- hafnium digermanide (space group Cmcm): DFT (r2SCAN) principal component of the electric field gradient at the hafnium site -3.21 ×10²¹ V/m², quadrupole asymmetry parameter for hafnium 0.48, Hf NQCC (absolute value) 262 MHz, Hf NQR frequency ν_NQR (highest line) 54.8 MHz
- AgPtSr2 (space group P21/m): DFT (r2SCAN) C11 65.9 GPa, C12 35.1 GPa, C13 25.6 GPa, C22 71.0 GPa, C23 35.4 GPa, C33 61.3 GPa
- At3FrK2 (space group P-3m1): r2SCAN+rVV10 heat of formation -1.49 eV per atom
- CdO7P2Tl2 (space group C2/c): DFT (r2SCAN) mean Bader charge on thallium atoms 0.82 e, mean Bader charge on cadmium atoms 1.49 e, mean Bader charge on phosphorus atoms 3.85 e, mean Bader charge on oxygen atoms -1.55 e
- Co3Si (space group P63/mmc): DFT (r2SCAN) average volume per atom 10.6 Å3/atom
- CaF5In (space group Immm): hybrid DFT (HSE06) computed minimum direct band gap 7.50 eV, computed band gap with SOC 7.36 eV
- Al5IrPd4 (space group P4/mmm): DFT (r2SCAN) mean Bader charge on iridium atoms -2.52 e, mean Bader charge on palladium atoms -1.78 e, mean Bader charge on aluminum atoms 1.93 e
- Cl2F2FeK2 (space group C2/m): r2SCAN+U magnetization M 0.57 μB per atom